compound, symmetry, system, functional, result
AgAu5Cu intermetallic, Imm2, -, MACE-MPA-0 (machine-learned potential), volume 17.3 Å³ per atom
CaAg5AlGa intermetallic, Cmcm, in the CaPd5AlGa lattice, DFT-PBEsol, density of states within about 0.4 eV of the Fermi level 0.307 states/eV per atom